{"formula": "Sc5Rh2Ga5", "sg": "No. 71", "xc": "r2SCAN meta-GGA", "shear modulus of elasticity [GPa]": 60, "E [GPa]": 151}
{"formula": "ThMn2Co3", "sg": "No. 191", "xc": "r2SCAN meta-GGA", "shear modulus of elasticity [GPa]": 27, "E [GPa]": 77}
{"formula": "CsPrMnTe3", "sg": "Cmcm", "xc": "r2SCAN+rVV10", "shear modulus of elasticity [GPa]": 12, "E [GPa]": 31}
{"formula": "HfTeSe4", "sg": "P2/m", "xc": "r2SCAN+rVV10", "shear modulus of elasticity [GPa]": 21, "E [GPa]": 51}
{"formula": "Li5Mg", "sg": "No. 38", "xc": "r2SCAN+rVV10", "shear modulus of elasticity [GPa]": 7, "E [GPa]": 19}
{"formula": "ScZrN2", "sg": "No. 123", "xc": "r2SCAN+rVV10", "shear modulus of elasticity [GPa]": 182, "E [GPa]": 439}
{"formula": "Mg2Zr5O12", "sg": "P1", "xc": "r2SCAN meta-GGA", "shear modulus of elasticity [GPa]": 83, "E [GPa]": 217}
{"formula": "As16S17", "sg": "No. 1", "xc": "r2SCAN+rVV10", "shear modulus of elasticity [GPa]": 6, "E [GPa]": 15}
{"formula": "Lu3Sb5O12", "sg": "No. 217", "xc": "r2SCAN meta-GGA", "shear modulus of elasticity [GPa]": 48, "E [GPa]": 120}
{"formula": "MnCo4Ge6", "sg": "No. 121", "xc": "r2SCAN meta-GGA", "shear modulus of elasticity [GPa]": 72, "E [GPa]": 187}
{"formula": "Bi2Si3O9", "sg": "P63/m", "xc": "r2SCAN meta-GGA", "shear modulus of elasticity [GPa]": 46, "E [GPa]": 109}
{"formula": "Cu16Hg7RhSi8Te24S8", "sg": "No. 8", "xc": "r2SCAN+rVV10", "shear modulus of elasticity [GPa]": 24, "E [GPa]": 64}
{"formula": "NiFeV4O12", "sg": "No. 12", "xc": "r2SCAN meta-GGA", "shear modulus of elasticity [GPa]": 39, "E [GPa]": 96}
{"formula": "BiCo2O6", "sg": "No. 162", "xc": "r2SCAN meta-GGA", "shear modulus of elasticity [GPa]": 87, "E [GPa]": 213}
{"formula": "SrZn2O3", "sg": "No. 36", "xc": "r2SCAN meta-GGA", "shear modulus of elasticity [GPa]": 29, "E [GPa]": 81}
{"formula": "BaS3 (barium trisulfide)", "sg": "No. 18", "xc": "r2SCAN+rVV10", "shear modulus of elasticity [GPa]": 21, "E [GPa]": 53}